Crystal  Space group  System  Functional  Ionization energy [eV]
Sr2GaSbP  P21/m  (010) surface, 8.8 Å film  r2SCAN+SOC  4.02